First-principles data

Within RPBE//r2SCAN+rVV10, an inhibitor layer of tris(dimethylamino)(methyl)silane (bound by SiMe(NMe2)3 → SiC5H15N2* + C2H6N*) on bare molybdenum(110) (1.54 nm² of surface per supercell) (remark: r2SCAN+rVV10 missed its lab check on layers' densities and losses) is found to have a number of molecules per unit area at saturation (until sites run out or further molecules gain over 1.7 eV less than the first) of 1.3 molecules per nm².
Within optB88-vdW//r2SCAN+rVV10, an inhibitor layer of aniline (bound by aniline → C6H6N* + H*, opening a bond of the surface) on methylated amorphous SiO2 with 2.8 × 10¹⁴ Si-CH3/cm² and 1.4 × 10¹⁴ OH/cm² (SiOCH model) (1.45 nm² of surface per supercell) (remark: r2SCAN+rVV10 missed its lab check on layers' densities and losses; one patch of a glass that a learned potential made; sensitive to the site; the slab may have a lower form; this layer may not form) is found to have a number of molecules per unit area at saturation (until sites run out or further molecules gain over 0.8 eV less than the first) of 4.1 molecules per nm².